Simulation summary

scheelite-type BaWO4 (I41/a), Cl on O's site; r2SCAN with HSE06 band edges; (0/+) thermodynamic transition level above the valence band edge 4.09 eV; (0/+) thermodynamic transition level below the conduction band edge 2.23 eV; (-/0) thermodynamic transition level above the valence band edge 5.42 eV; (-/0) thermodynamic transition level below the conduction band edge 0.90 eV
CrNiRu intermetallic (P21/m, no. 11); r2SCAN + SOC; Cr orbital moment for magnetization along the b axis -0.004 μ_B; Ru orbital moment for magnetization along the b axis 0.024 μ_B; local orbital moment on Cr with [1 0 0.83] as the spin quantisation axis -0.005 μ_B; local orbital moment on Ru with [1 0 0.83] as the spin quantisation axis 0.027 μ_B
Y2Sc (I4/mmm); r2SCAN; number of interstitial electrons per formula unit 0.17
SrCaSn intermetallic (Pnma, no. 62), conduction electrons; HSE06 + SOC; peak τ-scaled power factor σS²/τ at 600 K under the constraint abs(S) ≥ 100 μV K⁻¹ 28 ×10¹⁰ W/(m K² s)
LiCl(001) with an In(101) overlayer; r2SCAN+rVV10; interface spacing 3.52 Å
α-silicon nitride-structured Si3N4(10−10) with a Sb(0001) overlayer; r2SCAN+rVV10 (remark: this method failed its lab check); ideal work of separation 0.37 J/m^2; Wad (capped at 2γ_metal) 0.37 J/m^2; equilibrium wetting angle θeq 76 deg
AgCuIn2Se4 (silver copper indium selenide) (I-4, no. 82), holes; HSE06 + SOC; thermopower at room temperature for a doping level of 1e+18 cm⁻³ 504 μV K⁻¹; thermopower at room temperature for a doping level of 1e+19 cm⁻³ 309 μV K⁻¹; thermopower at room temperature for a doping level of 1e+20 cm⁻³ 138 μV K⁻¹; thermopower at room temperature for a doping level of 1e+21 cm⁻³ 56 μV K⁻¹
Ba3YFe2O8 (barium yttrium iron oxide) (P-3m1, no. 164); r2SCAN; stiffness constant D in the magnon dispersion E = Dq² 97 meV Å²; micromagnetic exchange constant 1.5 pJ/m
FeRh2Zn intermetallic (P4/mmm, no. 123); r2SCAN + SOC; magnetocrystalline anisotropy constant -0.31 MJ/m³; magnetocrystalline anisotropy energy -0.10 meV per magnetic atom
AlTaO4 (aluminum tantalum oxide) (C2/m, no. 12), V_Ta center; r2SCAN with HSE06 band edges; (2+/3+) thermodynamic transition level above the valence band edge 0.51 eV; (2+/3+) thermodynamic transition level below the conduction band edge 5.24 eV
EuAuIn intermetallic (Pnma, no. 62); r2SCAN; Au quadrupolar coupling magnitude 300 MHz; highest ν_NQR(Au) 151 MHz
Zr4IrZn3 intermetallic (Pmmm, no. 47), Mössbauer signal from 193Ir nuclei; r2SCAN; ΔEQ(Ir) 2.18 mm/s; Vzz(Ir) 13.1 ×10²¹ V/m²; asymmetry parameter η of the Ir EFG tensor 0.71
Rb2Cu2AuBr6 (rubidium copper gold bromide) (C2/m, no. 12); r2SCAN+rVV10; Vzz(Au) 18.2 ×10²¹ V/m²; asymmetry parameter η of the Au EFG tensor 0.02; Au quadrupolar coupling magnitude 241 MHz; highest ν_NQR(Au) 121 MHz
KAuSn3 intermetallic (I4mm, no. 107); r2SCAN; Vzz(Au) -8.66 ×10²¹ V/m²; asymmetry parameter η of the Au EFG tensor 0.00
Nb5Ga13 intermetallic (Cmmm, no. 65); r2SCAN + SOC (remark: The undoped crystal's own electrons and holes change the coefficient by 10 μV/K or more up to 10²¹ per cm³ at 300 K, up to 10²¹ at 600 K and up to 10²¹ at 900 K, and the second set's often at heavier doping and lower temperature too. Those values hang on the overlap, and on giving electrons and holes the same relaxation time. HSE06 gives these bands no gap); intrinsic Scc(300 K) 8 μV K⁻¹; intrinsic Scc(600 K) 15 μV K⁻¹; intrinsic Scc(900 K) 22 μV K⁻¹
As0.733Sb1.267Te3 (R-3m, no. 166), substitutionally disordered alloy; HSE06; computed energy gap 0.52 eV
Th2Co2Au intermetallic (Cmmm, no. 65); r2SCAN; Vzz(Th) 7.72 ×10²¹ V/m²; asymmetry parameter η of the Th EFG tensor 0.44; Th quadrupolar coupling magnitude 581 MHz; highest ν_NQR(Th) 168 MHz
SrPtAuBi2 intermetallic (P21/m, no. 11); r2SCAN+rVV10; Vzz(Au) -5.35 ×10²¹ V/m²; asymmetry parameter η of the Au EFG tensor 0.71; Au quadrupolar coupling magnitude 70.8 MHz; highest ν_NQR(Au) 38.2 MHz
Ag5AuSe3 (P-1), 197Au Mössbauer spectrum; r2SCAN; ΔEQ(Au) 2.71 mm/s; Vzz(Au) 24.6 ×10²¹ V/m²; asymmetry parameter η of the Au EFG tensor 0.48
Sr2Bi2O7 (Imma), interstitial Sr, in equilibrium with the phases into which the crystal would decompose; r2SCAN with HSE06 band edges (remark: further charges may be stable); ΔHf (EF = E_VBM + Eg/2) 1.36 eV
SrFeN2 (strontium iron nitride) (P21/c, no. 14); r2SCAN; net spin moment 0.23 μ_B/atom
PdPtAgB (palladium platinum silver boride) (R3m, no. 160); r2SCAN; Vzz(Pt) -7.30 ×10²¹ V/m²; asymmetry parameter η of the Pt EFG tensor 0.00
non-crystalline O71.43Nb28.57, Co_Nb center, avg. over sites; HSE06 (remark: this method failed its lab check; a learned potential made the glass; the carrier often lies away from the defect); (4-/3-) thermodynamic transition level above the valence band edge 4.23 eV; (4-/3-) thermodynamic transition level below the conduction band edge 0.08 eV
C49-TiSi2 on AlGaAs2(001); r2SCAN; interfacial energy σ 0.42 J/m^2
Pb5Zr4TiO15 (Cm), electrons; r2SCAN + SOC; thermopower at 600 K for a doping level of 1e+18 cm⁻³ -617 μV K⁻¹; thermopower at 600 K for a doping level of 1e+19 cm⁻³ -420 μV K⁻¹; thermopower at 600 K for a doping level of 1e+20 cm⁻³ -232 μV K⁻¹; thermopower at 600 K for a doping level of 1e+21 cm⁻³ -82 μV K⁻¹
Mg2NiIr intermetallic (P4/mmm, no. 123), Mössbauer signal from 193Ir nuclei; r2SCAN; asymmetry parameter η of the Ir EFG tensor 0.02
La2ZrCu intermetallic (Cmmm, no. 65); r2SCAN; Vzz(Zr) 2.33 ×10²¹ V/m²; asymmetry parameter η of the Zr EFG tensor 0.59; Zr quadrupolar coupling magnitude 9.94 MHz; highest ν_NQR(Zr) 2.81 MHz; Vzz(Cu) 3.51 ×10²¹ V/m²; asymmetry parameter η of the Cu EFG tensor 0.45
BaHgPdF6 (C2); r2SCAN; Hg quadrupolar coupling magnitude 321 MHz; highest ν_NQR(Hg) 162 MHz
AlSnIrO6 (P-31c); r2SCAN shifted to the HSE06 gap; n(589 nm) 0.35
CrAlSbO6 (P42nm, no. 102); r2SCAN + SOC; orbital moment μL of Cr for spins parallel to the a axis -0.028 μ_B
Pt3AuAs8 (R-3), 197Au Mössbauer spectrum; r2SCAN; ΔEQ(Au) -0.11 mm/s; Vzz(Au) -1.02 ×10²¹ V/m²; asymmetry parameter η of the Au EFG tensor 0.00
Ca4BiSbS (I4mm); HSE06 + SOC; intrinsic Seebeck coefficient at 600 K 15 μV K⁻¹; intrinsic Seebeck coefficient at 900 K 3 μV K⁻¹